First-principles data

| Compound | Symmetry | System | Theory | Average DOS within approximately ±0.4 eV of the Fermi level [states/eV per atom] |
|---|---|---|---|---|
| ZrTiGe2 | Pmma, no. 51 | Ge(Zr)[0], supercell of 32 atoms | DFT (PBE) | 0.579 |
| ZrTa2C3 | P-3m1 | neutral C vacancy (next to 6 Ta), 24-atom cell | r2SCAN meta-GGA | 0.281 |
| Sn3Ge5 | Pm, no. 6 | Sb(Sn) (site 6 of 6), 8.33% Sb-doped | DFT (PBEsol) | 0.171 |
| lithium aluminide (LiAl) | R-3m, no. 166 | biaxially strained by +2% in the (111) plane | DFT (PBEsol) | 0.189 |
| TaMoCN | P3m1, no. 156 | Sb(Ta) (site 3 of 3), 11.1% Sb-doped | SCAN | 0.334 |
| HfTi5N6 | P-1, no. 2 | - | DFT (PBEsol) | 0.403 |
| fcc copper | - | - | DFT (PBE) | 0.325 |
| calcium diazenide (CaN2) | I4/mmm, no. 139 | - | rSCAN | 0.454 |